Calculations on an O atom (bonded to 2 In and 2 Zn at 1.99 to 2.31 Å) in amorphous InGaZnO4 of low density (4.75 g/cm³) (defect-free, quenched sample 3) with LAK on r2SCAN geometries (remark: such values missed their lab check; a learned potential made the glass) yield an oxygen-17 quadrupolar coupling C_Q of 2.24 MHz.

Calculations on an O atom (bonded to 2 In and 1 Ga; 2.62 Å from the defect) at an O vacancy holding two H (charge +2; as one H on metal and a hydroxyl; the missing O was bonded to 3 In; nearest metals In at 2.1 Å, In at 2.5 Å, Zn at 2.8 Å, In at 2.9 Å and Zn at 3.4 Å) in a-InGaZnO (In:Ga:Zn = 4:2:3) with HSE06 on r2SCAN geometries (remark: such values missed their lab check; a learned potential made the glass) yield an oxygen-17 quadrupolar coupling C_Q of 5.92 MHz.

Calculations on an O atom (bonded to 1 In and 3 Zn; 3.58 Å from the defect) at an O vacancy holding one H (charge -1; as H on metal; the missing O was bonded to 3 In and 1 Zn; nearest metals In at 1.7 Å, Zn at 2.0 Å, Zn at 2.2 Å, Zn at 2.7 Å and Zn at 3.0 Å) in amorphous In-Zn oxide (In:Zn = 1:3) with LAK on r2SCAN geometries (remark: such values missed their lab check; a learned potential made the glass; it may ionize in a larger cell; metals trap two of the electrons, and in HSE06 such forms are almost never as stable as charge +1; the sign means little, as η is near 1) yield an oxygen-17 quadrupolar coupling C_Q of -3.89 MHz.